crystal  case  theory  remark  result
amorphous HfO2 with 6.7 OH per 100 Å² of surface  reaction Hf(NMe2)4 → HfC8H24N4(H)* (in which the surface's O-H bond parts, with what it took from the surface in brackets; Hf(NMe2)4 = tetrakis(dimethylamido)hafnium) at a full inhibitor layer of isopropanol (bound by iPrOH + OH* → C3H7O* + H2O; 5.0 per nm²), 1.19 nm² cell  rev-vdW-DF2//r²SCAN+rVV10  not checked against measurements; one patch of a glass that a learned potential made  ETS relative to the separated reactants 1.56 eV; Ea from the adsorbed state 2.19 eV
amorphous MoO3 with an OH density of 4.1 nm⁻², as a model of native Mo oxide  bis(ethylcyclopentadienyl)ruthenium adsorbed on a full inhibitor layer of aniline (bound by aniline + OH* → C6H6N* + H2O; 2.7 per nm²), less one molecule per cell,, 1.46 nm² cell, gas at 10 Pa  transition-state theory on optB88-vdW//r²SCAN+rVV10  not checked against measurements; one patch of a glass that a learned potential made; with estimated vibrations  log10 of the equilibrium fractional coverage by the intact molecule at 250 °C, ignoring reactions -3.1
amorphous SiO2 (4.1 OH per nm²) that has undergone O-H* + WCl5 → O-WCl4* + HCl  reaction WCl4* + H2 → WHCl3* + HCl, 1.45 nm² cell  HSE06-D3(BJ)//r²SCAN+rVV10  not checked against measurements; one patch of a glass that a learned potential made; the precursor's own reaction is doubtful; the slab has a lower form  reaction energy from the separated reactants to the adsorbed products 0.72 eV; ΔEr for non-interacting reactants going to non-interacting products 1.12 eV; product desorption energy 0.40 eV
clean (111) surface of copper  tricarbonyl(trimethylenemethane)ruthenium adsorbed on a full inhibitor layer of butanoic acid (bound by nPrCOOH → C4H7O2* + ½ H2; 6.1 per nm²), 1.48 nm² cell  optB88-vdW//r²SCAN+rVV10  not checked against measurements  molecular adsorption energy (negative if bound) -0.54 eV
amorphous Si3N4, surface groups: 4.3 NH2/nm² + 4.3 NH/nm²  reaction N-H* + SiHCl3 → N-SiHCl2* + HCl, 1.16 nm² cell  r²SCAN+rVV10  this method missed its lab check on barriers; a lower path may exist; an adduct forms first, over the path's highest saddle; its edge-sharing tetrahedra may be unusually reactive; one patch of a glass that a learned potential made; the slab has a lower form  transition-state energy (relative to the separated reactants, after an earlier step) -0.39 eV; transition-state energy of an earlier step on adsorption (relative to the separated reactants) -0.21 eV
bare cubic TaN(100), distorted  reaction Mo(C6H6)2 → Mo(C6H6)* + C6H6*, 1.54 nm² cell, gas at 10 Pa  transition-state theory on r²SCAN+rVV10  this method missed its lab check on sticking probabilities; a lower, reacted state exists; from a constrained structure, not a true saddle; the ideal slab's distortion is peculiar to this cell; with estimated vibrations  log10(k_−1/s⁻¹) for the reverse step at 250 °C -15.2
clean (0001) surface of ruthenium  reaction Ru(EtCp)2 → C14H17Ru* + H* (by C-H scission; Ru(EtCp)2 = bis(ethylcyclopentadienyl)ruthenium) at a full inhibitor layer of FC6H4NH2 (bound by FC6H4NH2 → C6H5NF* + ½ H2; 2.5 per nm²), 1.57 nm² cell, gas at 10 Pa  transition-state theory on optB88-vdW//r²SCAN+rVV10  not checked against measurements; assumes that the H is carried off; with estimated vibrations  log10 of the site-normalized net reaction rate in s⁻¹ at 150 °C, with competing channels neglected -3.6; log10 of the site-normalized net reaction rate in s⁻¹ at 250 °C, with competing channels neglected -3.2; log10 of the site-normalized net reaction rate in s⁻¹ at 350 °C, with competing channels neglected -2.9
TiN(100) (clean surface)  reaction [C6H6N]* + SiH3(NSi2H6) → NSi2H6* + [C6H6N]SiH3* at a full inhibitor layer of aniline (bound by aniline → C6H6N* + ½ H2; 4.5 per nm²), less one molecule per cell,, 1.78 nm² cell  r²SCAN+rVV10  an unconfirmed saddle  qB(reacting Ti, TS) from Bader charge analysis 1.93 e; qB(reacting Si, TS) from Bader charge analysis 2.86 e
amorphous WO3 surface bearing 4.1 OH groups per square nanometer, a model of the native oxide on W metal  reaction O-H* + HfCl4 → O-HfCl3* + HCl at a full inhibitor layer of trimethoxy(propyl)silane (bound by Si(nPr)(OMe)3 + H* → SiC5H13O2* + CH4O; 2.0 per nm²), 1.46 nm² cell, gas at 10 Pa  transition-state theory on rev-vdW-DF2//r²SCAN+rVV10  not checked against measurements; a higher saddle may lie on the way; an unconfirmed saddle; one patch of a glass that a learned potential made; with estimated vibrations  log10 of the site-normalized net reaction rate in s⁻¹ at 150 °C, with competing channels neglected -8.7; log10 of the site-normalized net reaction rate in s⁻¹ at 250 °C, with competing channels neglected -7.2; log10 of the site-normalized net reaction rate in s⁻¹ at 350 °C, with competing channels neglected -6.1
wurtzite CoO(0001) with 5.7 bridging OH per nm² (a model of native cobalt oxide)  reaction O-[C3H9Si]* + Hf(NMe2)4 → O-Hf(NMe2)3* + [C3H9Si]NMe2 (Hf(NMe2)4 = tetrakis(dimethylamido)hafnium) at a full inhibitor layer of (dimethylamino)trimethylsilane (bound by SiMe3(NMe2) + H* → SiC3H9* + C2H7N; 2.8 per nm²), less one molecule per cell,, 1.40 nm² cell, gas at 10 Pa  transition-state theory on optB88-vdW//r²SCAN+rVV10  not checked against measurements; this method nearly closes the oxide's gap; with estimated vibrations  log k (base 10, k in s⁻¹) for the surface reaction from the adsorbed state at 250 °C 5.2
hydroxylated rutile SnO2(110), with 4.7 terminal OH and 4.7 bridging OH per nm²  reaction O-H* + RuCp2 → O-Ru(C5H5)* + CpH (RuCp2 = bis(cyclopentadienyl)ruthenium), 1.29 nm² cell  r²SCAN+rVV10  this method missed its lab check on barriers; an electron probably moves on adsorption; other bonds change too; sensitive to the slab's thickness  Ea from the adsorbed state 1.71 eV
H/Si(110) (1 H on each first-layer Si)  reaction Si-H* + HfCl4 → Si-HfCl3* + HCl, 1.25 nm² cell  HSE06-D3(BJ)//r²SCAN+rVV10  r2SCAN+rVV10 missed its lab check on barriers  Ea from the adsorbed state 1.98 eV; ETS relative to the separated reactants 1.45 eV